Computed values

Q: What does r2SCAN+rVV10 give for adsorbed N atom on the bare (110) surface of InAs (adsorbate loading of 0.64 per nm²) (remark: a bond of the surface opens)?
A: The shortest bond from adsorbate N to surface In is 2.10 Å and the shortest bond from adsorbate N to surface As is 1.82 Å.